Q: What does LDA give for the (11-20) surface of ordered Ge$_{0.25}$Si$_{0.75}$ (space group P3m1) (5.8 Å thick hydrogen-passivated film)?
A: The valence band maximum below the vacuum level is 5.23 eV.

Task: estimate the HSE06 result for the (1 1 0) surface of chalcopyrite copper gallium diselenide (7.9 Å thick film).
Answer: valence band maximum below the vacuum level 5.84 eV